Formula & System & Theory & Remark & Result \\
\hline
Si on Ga's site with added H near the interface of Al2O3 on GaN(0001) & depth 6.1 Å in the GaN, Ga-polar (0001) face against Al₂O₃, interface 1 & DFT-HSE06 & one site in one model; the passivant doesn't stay bonded at the defect; this method missed its lab check & isotropic Ga-69 hyperfine coupling of the atom with the most spin (charge state +1) 1860.2 MHz \\
an As vacancy near the interface of Al2O3 on As-terminated GaAs(001) & 9.4 Å into the GaAs from interface 1, the upper As-terminated (001) face of GaAs against Al2O3, at a site bonded to 4 Ga & DFT-HSE06 & one site in one model; the defect moves or rebonds away from this site; this method missed its lab check & isotropic Ga-69 hyperfine coupling of the atom with the most spin (charge state -2) 620.7 MHz \\
V_As defect in the vicinity of the interface between HfO₂ and the Ga-terminated (001) surface of GaAs & IF 1, upper cation-terminated (001) GaAs face against HfO₂, depth 1.8 Å in GaAs, NN: 4 Ga & DFT-HSE06 & one site in one model; this method missed its lab check & isotropic Ga-69 hyperfine coupling of the atom with the most spin (charge state -2) 1823.7 MHz \\